Computed values

interstitial H near the SiO₂/Si₀.₅Ge₀.₅(001) interface, with the Si₀.₅Ge₀.₅ strained to Si, within amorphous SiO₂, 0.9 Å off interface 2, attached to 1 O in charge state q = +1, to 1 Si in charge state q = -1 by TASK (remark: one site in one model; its rebonding leaves an atom further out short of a bond; the same calculation in HSE06 missed its lab check) -> Et − Ev (0/-1), Si₀.₅Ge₀.₅ 0.22 eV
clean (111) surface of aluminum, O atom (bonded to C, and to Al of the surface) of intact adsorbed HCOOH, at a coverage of 0.91/nm² by r2SCAN ΔSCF on r2SCAN+rVV10 geometries (remark: not checked against measurements) -> ΔBE(O 1s) vs. O bonded to C in HCOOH(g) (adsorbate-free surface work function Φ added) -3.72 eV, O 1s BE shift, initial-state part (adsorbate-free surface WF added, reference: O bonded to C in gas-phase HCOOH) -0.18 eV, electronic relaxation part of the work-function-corrected oxygen 1s XPS shift vs. O attached to C in HCOOH vapour (Φ of the adsorbate-free surface added) -3.54 eV
α-cristobalite SiO₂(101) surface with 4.9 single silanol groups per nm², O atom (in C3MnO3; bonded to C; one of 3 alike) of the adsorbed product of the step O-H* + Mn(MeCp)(CO)3 → O-Mn(CO)3* + MeCpH, at a coverage of 0.61/nm² by r2SCAN ΔSCF on r2SCAN+rVV10 geometries (remark: its lab check passed, but had no case like this; the product may have lower forms) -> EB(O 1s) (adsorbate-free surface E_vac = 0, calibrated to one experimental line) 539.02 eV, O 1s binding energy shift relative to the substrate peak 1.05 eV, O 1s initial-state shift vs. the substrate line 1.55 eV, core-hole screening contribution to the O 1s BE shift relative to the substrate signal -0.50 eV
silver interstitial in hydrogenated SiCN glass, 39 at.% hydrogen, charge q = -1, EF − E_VBM = Eg/2, mean of the per-cell minimum-energy sites by HSE06 on r2SCAN geometries (remark: not checked against measurements; the glass is a bond-switching model) -> solution energy relative to a free Ag atom -0.26 eV